DFT results

I substituting for S (site 5 of 7) in Cd5Zn3S7Se (space group P3m1) (1 in 21) was studied in MACE-MPA-0 (machine-learned potential), where its substitution energy equals 0.55 eV.
Within SevenNet-0 (machine-learned potential), a Sb-for-S substitution (Sb_S) (site 6 of 8) in Ta2WVS8 (space group P3m1) (1 out of 24) (remark: doubtful: it includes the strain energy of another functional's geometry) is found to have a substitution energy of 1.25 eV.
A Mg-for-Ag substitution (Mg_Ag) in AgCu4AuSn2 (space group Amm2) (1 out of 4) was studied in DFT (PBEsol), where its substitution energy equals -0.33 eV.
Within PET-OMat-S (machine-learned potential), Cd substituting for Mg in MgLaPt2Al2 (space group P-3m1) (1 in 6) is found to have a substitution energy of 0.66 eV.
An Al-for-Pt substitution (Al_Pt) in Sr3CoPtO6 (space group R-3c) (1 out of 4) was studied in hybrid DFT (HSE06) (remark: doubtful: it includes the strain energy of another functional's geometry), where its substitution energy equals -4.89 eV.
A Sb-for-Sn substitution (Sb_Sn) in SnSi4 (space group Imm2) (1 out of 10) was studied in PET-MAD-S 1.6 (machine-learned potential), where its substitution energy equals 0.20 eV.
A Sn-for-Ir substitution (Sn_Ir) in CuIrS2 (space group P21/m) (1 out of 8) was studied in r2SCAN+D3(BJ)-ATM, where its substitution energy equals 0.45 eV.
Within PET-MAD-S 1.6 (machine-learned potential), a W-for-Nb substitution (W_Nb) (next to 4 Mo and 4 Rh) in Nb4Mo3Rh (space group Pmmm) (1 out of 16) is found to have a substitution energy of 0.63 eV.
N substituting for S in UPS (space group P4/nmm) (1 in 8) was studied in DFT (r2SCAN) (remark: doubtful), where its substitution energy equals 1.33 eV.
Within hybrid DFT (HSE06), a S-for-Cl substitution (S_Cl) in La3Ga4Cl (space group I4/mcm) (1 out of 4) is found to have a substitution energy of -0.85 eV.
Within hybrid DFT (HSE06), a Pt-for-Pb substitution (Pt_Pb) in PbO2 (lead dioxide) (space group Pnma) (1 out of 8) is found to have a substitution energy of 0.74 eV.
An Al-for-Zn substitution (Al_Zn) in PbSn2ZnS4 (space group P1) (1 out of 4) was studied in PET-OMat-S (machine-learned potential), where its substitution energy equals -0.73 eV.
Mg substituting for Zn (site 2 of 2) in Pd12Zn3Bi (space group P4/mmm) (1 in 6) was studied in DFT (PBEsol), where its substitution energy equals -0.63 eV.
Within DFT (r2SCAN), a Cu-for-Au substitution (Cu_Au) (site 4 of 4) in Ca3Au8Si3 (space group P-1) (1 out of 16) (remark: doubtful: it includes the strain energy of another functional's geometry) is found to have a substitution energy of 0.20 eV.
Within vdW-DF2, Si substituting for Sn in NiAs-type PtSn (space group P63/mmc) (1 in 24) is found to have a substitution energy of 0.37 eV.
Within PET-OMat-S (machine-learned potential), a Zr-for-Cu substitution (Zr_Cu) in delafossite copper indium oxide (1 out of 13) is found to have a substitution energy of -1.23 eV.
Within rVV10, a Pt-for-Ta substitution (Pt_Ta) in TaS2 (tantalum disulfide) (space group R-3m) (1 out of 8) is found to have a substitution energy of 2.82 eV.
Within DFT (PBEsol), a Sr-for-In substitution (Sr_In) in corundum-type indium oxide (space group R-3c) (1 out of 16) is found to have a substitution energy of -0.23 eV.
Within hybrid DFT (HSE06), a Cl-for-N substitution (Cl_N) (next to 6 Hf) in Hf3ZrCN2 (space group R3m) (1 out of 8) (remark: doubtful: it includes the strain energy of another functional's geometry) is found to have a substitution energy of 3.75 eV.
Bi substituting for Rh in BaSr2RhO5 (space group Immm) (1 in 4) was studied in MACE-MPA-0 (machine-learned potential), where its substitution energy equals -0.16 eV.
Within DFT (r2SCAN), a Cl-for-N substitution (Cl_N) (next to 5 Ti and 1 V) in Ti5VC3N3 (space group Pm) (1 out of 6) (remark: doubtful) is found to have a substitution energy of 3.06 eV.
Pb substituting for In (next to 1 P and 3 Sb) in In3Ga3PSb5 (space group Cm) (1 in 9) was studied in hybrid DFT (HSE06) (remark: doubtful), where its substitution energy equals 1.37 eV.
Within DFT (r2SCAN), an As-for-Ta substitution (As_Ta) in D022 TaPd3 (1 out of 9) is found to have a substitution energy of 1.14 eV.
A Sn-for-Al substitution (Sn_Al) in HfRuCoAl (space group F-43m) (1 out of 8) was studied in DFT (LDA) (remark: doubtful: it includes the strain energy of another functional's geometry), where its substitution energy equals 0.91 eV.